{"formula": "orthorhombic Tl₂Ba₂O₅", "sg": "Ima2", "case": "ε_biax = +2.4% in the (001) plane", "xc": "PET-MAD-S 1.6 (machine-learned potential)", "remark": "without LO-TO splitting", "top optical phonon [cm⁻¹]": 604}
{"formula": "tetragonal AlCu₂BS₄", "sg": "I4̄", "case": "+1.6% biaxial strain in (001), no Poisson relaxation", "xc": "GGA-PBEsol", "remark": "without LO-TO splitting", "top optical phonon [cm⁻¹]": 591}
{"formula": "monoclinic ordered CdS₀.₂₅Se₀.₂₅Te₀.₅", "sg": "Cm", "xc": "GGA-PBEsol", "remark": "without LO-TO splitting", "top optical phonon [cm⁻¹]": 261}
{"formula": "Nb2RuMo", "sg": "Pmmm", "xc": "PET-OMAD-S (machine-learned potential)", "remark": "without LO-TO splitting", "top optical phonon [cm⁻¹]": 256}